{"formula": "monoclinic C2H3AgClN", "sg": "P21/m", "xc": "DD-PBE0", "theoretical Eg^dir [eV]": 5.523, "optical transition energy (median) [eV]": 11.16}
{"formula": "trigonal Ti2CoNi2Si4", "sg": "P-3m1", "xc": "MACE-MPA-0 (machine-learned potential)", "ΔHf [eV/atom]": -0.49}
{"formula": "A15 V3Al", "case": "+1% biaxial strain in the (001) plane", "xc": "WC", "density of states N(E) averaged over approximately EF ± 0.2 eV [states/eV per atom]": 1.730}
{"formula": "triclinic C14H14N4O4", "sg": "P-1", "case": "at 0.5 GPa", "xc": "HSEsol", "theoretical Eg^dir [eV]": 3.130}
{"formula": "tetragonal BaSnCl4", "sg": "P4/mmm", "xc": "DFT (LDA)", "mh* (harmonic average over directions) [m₀]": 1.162, "G_VRH [GPa]": 13.25, "modulus of elasticity (Hill average) [GPa]": 36.52, "elastic stiffness coefficient c11 [GPa]": 68.20, "elastic stiffness coefficient c12 [GPa]": 44.10}
{"formula": "rhombohedral Sc2Se2Te", "sg": "R3m", "xc": "RPA@r2SCAN", "ΔHf [eV/atom]": -1.67}
{"formula": "orthorhombic aluminium tetraoxycarbide", "sg": "Cmc21", "case": "+2% biaxial strain in the (001) plane", "xc": "DFT (r2SCAN)", "remark": "doubtful", "mh* (harmonic average over directions) [m₀]": 2.179}
{"formula": "rhombohedral V7Cr6", "sg": "R-3m", "case": "+1.5% biaxial strain in the (0001) plane", "xc": "DFT (r2SCAN)", "strain energy per atom [meV/atom]": 4.932, "average in-plane stress (tensile positive) [GPa]": 4.546}
{"formula": "tetragonal NbRu2Pt", "sg": "P4/mmm", "xc": "DFT (r2SCAN)", "theoretical band gap [eV]": 0.00}
{"formula": "tetragonal BaLaPt", "sg": "P4/nmm", "xc": "DFT (r2SCAN)", "G_VRH [GPa]": 7.58, "modulus of elasticity (Hill average) [GPa]": 21.27, "elastic stiffness coefficient c11 [GPa]": 53.43, "elastic stiffness coefficient c12 [GPa]": 24.86, "elastic stiffness coefficient c13 [GPa]": 28.97, "elastic stiffness coefficient c33 [GPa]": 55.60}
{"formula": "monoclinic CsMgAlP2", "sg": "C2/m", "xc": "HSEsol", "theoretical band gap [eV]": 2.23}
{"formula": "cubic V3Ni", "sg": "Pm-3n", "case": "-1% uniaxial strain along [111]", "xc": "PET-OMAD-S (machine-learned potential)", "strain energy per atom [meV/atom]": 0.886, "uniaxial stress σ (positive in tension) [GPa]": -2.349}
{"formula": "rhombohedral Cd6S5Te", "sg": "R3", "case": "+0.5% uniaxial strain along [1-100]", "xc": "DFT (r2SCAN)", "mh* (harmonic average over directions) [m₀]": 0.448, "strain energy per atom [meV/atom]": 0.076, "uniaxial stress σ (positive in tension) [GPa]": 0.232}
{"formula": "tetragonal MnPd3PtNi3", "sg": "P-4m2", "xc": "DFT (r2SCAN)", "remark": "doubtful", "theoretical band gap [eV]": 0.00}
{"formula": "tetragonal YPd5Te", "sg": "P4/mmm", "xc": "HSEsol", "density of states N(E) averaged over approximately EF ± 0.2 eV [states/eV per atom]": 0.244}
{"formula": "SrPd2Pb2", "sg": "P4/nmm", "xc": "optB86b-vdW", "remark": "doubtful: it includes the strain energy of another functional's geometry", "ΔHf [eV/atom]": -0.48}
{"formula": "rhombohedral nickel", "sg": "R-3m", "xc": "vdW-DF-cx", "total magnetic moment per atom [μ_B/atom]": 0.63, "experiment": "Ni (Fm-3m): saturation moment per atom = 0.606 μB (at absolute zero)"}
{"formula": "tetragonal LiHg2TlSe4", "sg": "I-42m", "case": "on the lattice of LiHg2TlS4", "xc": "DFT-PBEsol", "mean nearest-neighbour (NN) spacing [angstrom]": 2.424, "mean Se-site bond distance (CN = 4) [angstrom]": 2.516}
{"formula": "hexagonal TiV3C2N2", "sg": "P-6m2", "xc": "DFT (r2SCAN)", "remark": "doubtful", "V/N [Å3/atom]": 9.3}
{"formula": "rhombohedral CrInF6", "sg": "R-3", "xc": "WC", "electron band mass [m₀]": 1.82}
{"formula": "orthorhombic Fe3GaN", "sg": "Cmcm", "case": "+1.5% biaxial strain in the (001) plane", "xc": "DFT (r2SCAN)", "V/N [Å3/atom]": 11.1}
{"formula": "rhombohedral Pb2CdSnTe4", "sg": "R3m", "case": "at 0.5 GPa", "xc": "hybrid DFT (HSE06)", "lattice parameter a [angstrom]": 4.493, "lattice parameter c [angstrom]": 43.71, "density [g cm⁻³]": 7.536, "mean nearest-neighbour (NN) spacing [angstrom]": 3.136, "shortest Sn–neighbor distance in the first coordination shell [angstrom]": 3.143, "maximum first-shell bond length around tin [angstrom]": 3.175}
{"formula": "NiMn2TiO6", "sg": "R3", "xc": "DFT (r2SCAN)", "theoretical band gap [eV]": 1.10}
{"formula": "tetragonal Fe6GaGe", "sg": "P4/mmm", "xc": "PBEsol+DMFT", "max. long-lived d moment (PM state) [μ_B]": 1.653, "maximum instantaneous local moment of a d shell [μ_B]": 2.256}